Calculations on an ordered alloy with arsenic at a site fraction x = 1/8 on the phosphorus sublattice of InP (F-43m, cubic) (neutral In8P7As supercell, space group F-43m, uniaxial tension along [111], all other stress components relaxed) with PBEsol (remark: not checked against measurements; earlier instabilities weren't tested) yield a theoretical tensile strength, taken at the first true-stress peak of 12.2 GPa, a nominal tensile strain at the stress maximum of 17.5 % and a change in ideal tensile strength relative to the pure host of -3.0 %.
Calculations on vacancy-mediated migration of Ir in Ta2AlC (P63/mmc, hexagonal) (substitutional on the Al site, paired with V_Al) with PBEsol on r²SCAN geometries (remark: not checked against measurements; activation energies built on it missed their lab check) yield an Em in the (001) plane of 0.85 eV and an energy of the highest solute–vacancy exchange transition state above the lowest-energy solute–vacancy pair of 0.85 eV.
Calculations on vacancy-mediated migration of Bi in NbSi2 (P6222, hexagonal) (substitutional on the Si site, paired with V_Si) with RPBE on r²SCAN geometries (remark: not checked against measurements) yield a solute–vacancy binding energy (positive = attractive) of 0.89 eV.
Calculations on H interstitial near the a-SiO2/β-Ga2O3(-201) interface (5.2 Å into the β-Ga2O3 from interface 1, bonded to 1 O at charge +1, bonded to 1 Ga at charge -1, Fermi level at the VBM of β-Ga2O3, against H2 molecules) with HSE06 (remark: one site in one model; not checked against measurements) yield a ΔHf (q = -1) of 4.90 eV.
With r²SCAN+rVV10, we obtain for a freestanding (010)-oriented ZrO2 thin film 6 cation layers thick, cut from the ferroelectric orthorhombic Pca2_1 phase (polar axis along c, 2 HF adsorbed on each surface per 27 Å² cell) (remark: not checked against measurements) a mean F–cation distance for F atoms bonded to 1 cation at the surface of 1.94 Å, an average partial charge (Bader) on surface F attached to 1 cation of -0.71 e, an average surface M–O_4c bond length of 2.18 Å, a mean Bader charge of 4-coordinate oxygen at the surface of -1.35 e, a mean cation–OH bond distance for 2-fold coordinated OH at the surface of 2.17 Å and an average Bader charge of surface OH bonded to 2 cations of -0.67 e.
With r²SCAN+rVV10, we obtain for the Ru/o-ZrO2/Ru stack in short circuit ((111)-oriented Pca2_1 film, (0001)-oriented metal) (6 cation planes thick, hcp Ru strained to fit the film, abrupt single-domain model, polarization counted from cubic fluorite, with 1 O added for each outermost cation at its top interface, polarized away from the top interface) (remark: the same calculation in HSE06 missed its lab check) an electron injection barrier at the electrode from which the polarization points away of 2.49 eV, a Schottky barrier for electrons ΦBn (P toward the contact) of 1.94 eV, a hole barrier Φh at the interface with negative bound polarization charge of 1.89 eV and a Φp (P pointing toward the interface) of 2.45 eV.
With rev-vdW-DF2, we obtain for solid Cr(tmeda)(BH4)2 (2 formula units per primitive cell of the C2/c molecular crystal) (remark: this method missed its lab check on differences between like compounds) a Δ_subE_ZPE of -5.4 kJ/mol.
With transition-state theory on RPBE//r²SCAN+rVV10, we obtain for the reaction O-Si(NMe2)3* + NH3 → O-Si(NH2)(NMe2)2* + HNMe2 (co-reactant's ligand exchange; following O-H* + Si(NMe2)4 → O-Si(NMe2)3* + HNMe2; the grafted Si is bonded to one O of the surface) on α-cristobalite SiO2(101) with a single-silanol surface concentration of 4.9 × 10¹⁴ cm⁻² (calculated in a cell of 1.63 square nanometers) (remark: r2SCAN+rVV10 missed its lab check on barriers; a higher saddle may lie on the way) a log10 of the first-order rate constant in s⁻¹ for barrier crossing from the adsorbed state at 300 °C of -6.2 and a log10 of the first-order rate constant in s⁻¹ for barrier crossing from the adsorbed state at 400 °C of -3.8.
Calculations on an O atom (bonded to 2 In and 2 Zn; 3.53 Å from the defect) at an O vacancy (charge +2; the missing O was bonded to 3 In and 1 Zn; nearest metals Zn at 1.8 Å, In at 2.5 Å, In at 2.7 Å, In at 2.7 Å and Zn at 3.0 Å) in non-crystalline In-Zn oxide of metal composition In:Zn = 1:1 with r²SCAN (remark: such values missed their lab check; a learned potential made the glass; includes a lasting rearrangement of the glass) yield a ¹⁷O C_Q of 3.08 MHz and an asymmetry parameter η of the electric field gradient tensor of 0.53.
Calculations on polar orthorhombic (Pca21) ZrO2 with In on 6.25% of the cation sites and compensating vacancies on 1.56% of the O sites ((111) film at 0% biaxial strain, one quasi-random Zr30In2O63 cell, uniform polarization reversal with oxygen crossing the cation planes, through Pbcm) with PBEsol (remark: not checked against measurements) yield an activation barrier for ferroelectric switching of 150.3 meV per formula unit, an energy difference between the reversed and initial states at fixed dopant positions of 10.9 meV per formula unit and a half of the polarisation reversal 2P_s along the c-axis of 67.0 μC/cm2.
With r²SCAN, we obtain for an In atom (bonded to 6 O; 3.87 Å from the defect) at an O vacancy with one H 2.1 Å away (charge -1; as H on metal; the missing O was bonded to 2 In and 1 Ga; the metals nearest to the vacant site are Ga at 1.5 Å, In at 1.7 Å, In at 2.3 Å, Ga at 3.8 Å and In at 3.9 Å) in amorphous oxide with a metal composition of In:Ga:Zn = 2:1:1 (remark: not checked against measurements; a learned potential made the glass; metals trap two of the electrons, and in HSE06 such forms are almost never as stable as charge +1; without the cell's charged background, about 0.2 eV higher per unit of positive charge; with the core hole its sign may differ) an In 1s XPS binding energy shift (initial-state approximation) referenced to the mean of all In sites in the defect-free film of 0.09 eV and a defect-induced initial-state shift in the In 1s binding energy of the same atom of -0.10 eV.
With HSE06, we obtain for a Co atom occupying a Zn lattice site (CoZn) in cubic ZnS (ground-state structure at each charge state q) (remark: not checked against measurements) an isotropic elastic dipole in charge state 0 (positive for lattice expansion) of -0.4 eV.
Calculations on a zero-bias junction of FE Hf0.5Zr0.5O2(001) (Pca2_1) with N-terminated TiN(111) on both sides (8 cation planes thick, ordered alloy, rock-salt TiN strained to fit the film, abrupt single-domain model, polarization counted from cubic fluorite, with 1/2 H added for each outermost cation at its top interface, polarized away from the top interface, at the interface that the polarization points away from) with r²SCAN+rVV10 (remark: not checked against measurements; an electrode reconstructed; the film reconstructed here) yield a furthest extent of the film's oxygen beyond its last cation layer towards the electrode of 1.33 Å.
Calculations on vacancy-mediated migration of vanadium in IrO2 (P42/mnm, tetragonal) (substitutional on the Ir site, paired with V_Ir) with PBEsol on r²SCAN geometries (remark: not checked against measurements) yield a solute–vacancy binding energy (positive = attractive) of 1.05 eV.
Calculations on dissolved Ti in ZrB2 (P6/mmm) (rich limits set by the pure elements or spontaneous vacancies, ignoring other compounds) with r²SCAN (remark: not checked against measurements; may not be converged with the cell's size; this route is in doubt) yield an equilibrium interstitial diffusion activation energy Q in the Zr-rich limit, measured from its lowest-energy site of 11.58 eV and an equilibrium interstitial diffusion activation energy Q in the B-rich limit, measured from its lowest-energy site of 14.78 eV.
Calculations on an In atom (bonded to 6 O and 1 H; to 6 O without the defect; 2.11 Å from the defect) at interstitial H (charge -1; as H on metal; nearest metals Zn at 1.7 Å, In at 2.1 Å, In at 2.2 Å, In at 3.0 Å and In at 3.0 Å) in non-crystalline In-Zn oxide of metal composition In:Zn = 2:1 with r²SCAN (remark: such values missed their lab check, which had only other elements; a learned potential made the glass; usually not the lowest form at this charge; the sign means little, as η is near 1) yield a ¹¹⁵In quadrupolar coupling constant C_Q of 104 MHz and an asymmetry parameter η of the electric field gradient tensor of 0.95.